Computed values

DFT (r2SCAN) gives stannous chloride (SnCl2) (space group No. 14) an electronic permittivity of 4.25. DFT (r2SCAN) predicts that CaMg3Se4 (space group No. 156) has an energy of formation of -1.61 eV/atom. DFT (r2SCAN) predicts that BaFeOSI (space group C2/m) has a density of 4.15 g/cm³, an energy above competing phases of 84 meV/atom and a cohesive energy of 4.48 eV/atom. DFT (LDA) gives CeGe2Ir2 (space group No. 129) an energy of formation of -0.76 eV/atom. r2SCAN+U+V predicts that KCuNiF6 (space group P42/mmc) (element: Cu) has a mean U by linear response in r2SCAN of 6.11 eV and a mean V to the ligands by linear response in r2SCAN of 1.01 eV. rev-vdW-DF2 predicts that CsNaO (space group No. 166) has a net moment of 0.00 μB/atom. DFT (r2SCAN) gives F3ORu (space group No. 136) a density of 4.41 g/cm³, an energy above competing phases of 40 meV/atom and a cohesive energy of 4.02 eV/atom. DFT-PBEsol predicts that NaPd4P2 (space group P42/mnm) has a calculated band gap of 0.00 eV.